r2SCAN predicts that a Si-for-Al substitution (SiAl) in Sc3AlN4 (P2/m) (1 out of 4) has an a of 5.404 Å, a lattice constant b of 3.112 Å, a lattice constant c of 10.35 Å, an average distance from the dopant site to its 6 nearest neighbors of 2.098 Å and a relative change in volume per atom of 0.357 %.
HSE06 predicts that the (100) surface of Ta8Mo (I4/mmm) (14.7 Å film) has a calculated electronic band gap of 0.00 eV.
optB88-vdW gives the neutral Te vacancy (VTe) in Pd5Ag2Te (I4mm) (32 atoms per supercell) a D(E) averaged from about 0.4 eV below to about 0.4 eV above E_F of 0.579 states/eV per atom.
PET-OMat-S (machine-learned potential) predicts that the (10-10) surface of Nb2V3Fe (P63/mmc) (8.6 Å film) has a surface energy σ of 2.55 J/m².
HISS predicts that an As-for-P substitution (AsP) (site 1 of 2) in In4P3Sb (Pmm2) (1 out of 12) has a calculated largest E_g near the Fermi energy of 0.938 eV and a calculated HOMO-LUMO energy gap ΔE_HL of 0.938 eV.
r2SCAN gives a Zn-for-Al substitution (ZnAl) (site 1 of 2) in InGaAl2N4 (I-4) (1 out of 8) a total magnetic moment per cell of 0.989 μB and a maximum local spin moment of 0.150 μB.
r2SCAN gives the WSTe(001) surface (F-43m) (5.1 Å thick) a D(E) averaged from about 0.2 eV below to about 0.2 eV above E_F of 0.497 states/eV per atom.
r2SCAN predicts that KBa2TlI6 (R3) has a calculated largest E_g near the Fermi energy of 4.339 eV and a calculated HOMO-LUMO energy gap ΔE_HL of 4.339 eV.
HSE06 gives Sr2Ag2ZrSe5 (C2/m) a formation energy of -1.40 eV per atom.
vdW-DF predicts that the Nb2Co2In(100) surface (P4/mbm) (7.0 Å thick) has an electron work function of 3.65 eV.
r2SCAN predicts that Mg substituting for Ti in Ti2C (I41/amd) (1 in 16) has an a of 6.112 Å, a lattice constant c of 8.633 Å, an average distance from the dopant site to its 3 nearest neighbors of 2.253 Å and a relative change in volume per atom of 0.685 %.
r2SCAN gives a neutral P vacancy (next to 2 Al and 2 In) in In2GaAl3P6 (C2) (36-atom cell) (remark: doubtful: the moment doesn't fit the electron count, so bands are partly filled on this k-mesh) a total magnetic moment per cell of 0.833 μB and a maximum local spin moment of 0.095 μB.
N12 gives Ti2Co3Al (Cmmm) a magnetic moment of 0.28 μB/atom.
r2SCAN gives a (10-10) film of Mg2Ir3Sb (about 8 Å thick (on the ordered crystal's own axes), with In for the outermost Mg) a D(E) averaged from about 0.2 eV below to about 0.2 eV above E_F of 0.344 states/eV per atom.
PBEsol predicts that a neutral Ge vacancy (next to 1 Si and 3 Sn) in SnGe3Si (P1) (30-atom cell) has a D(E) averaged from about 0.4 eV below to about 0.4 eV above E_F of 0.205 states/eV per atom.
r2SCAN predicts that Sc9NbGe6 (P-31m) (dopants far apart) has a shortest Nb–Nb distance of 4.583 Å.
rev-vdW-DF2 gives HfPd2In (P4/mmm) (ε_biaxial = +1.6%, strain plane (001) in the ordered-cell basis) a D(E) averaged from about 0.4 eV below to about 0.4 eV above E_F of 0.538 states/eV per atom.
PBEsol gives In4Ga3BSb8 (P3m1) a formation energy of 0.06 eV per atom.
PBEsol+U+D3(BJ)-ATM gives neutral H in an interstitial position (H(i)) in double perovskite Ba2MgUO6 (40 atoms per supercell) a total magnetic moment per cell of 1 μB and a maximum local spin moment of 0.811 μB.
r2SCAN gives a neutral P vacancy (9-fold site) in ScRu6P4 (P-6m2) (33-atom cell, from the pure elements) an E_form of 5.06 eV.
EAM (force field) gives TiPt3CuAg (Pm) (remark: doubtful: it relaxed to a cell whose proportions differ from the given one's by over 8%) a mixing energy relative to TiPt3Ag2 and TiPt3Cu2 in the Cmmm structure of 12.67 meV per atom.
r2SCAN predicts that Te substituting for Al in 2H-CuAlO2 (P63/mmc) (1 in 8) has an a of 2.963 Å, a lattice constant c of 11.27 Å, an average distance from the dopant site to its 6 nearest neighbors of 2.178 Å and a relative change in volume per atom of 8.168 %.
PBEsol gives Ir substituting for V in D022 VPt3 (I4/mmm) (20% Ir) a D(E) averaged from about 0.4 eV below to about 0.4 eV above E_F of 0.919 states/eV per atom, a total magnetic moment per cell of 0.000 μB, a maximum local spin moment of 0.000 μB and a spin polarization near the Fermi level of 8.05 %.
vdW-DF3-opt2 predicts that a neutral Se vacancy in BaAl2S2Se2 (Cccm) (42-atom cell, from the pure elements) (remark: doubtful: it includes the strain energy of another functional's geometry) has an E_form of 3.29 eV.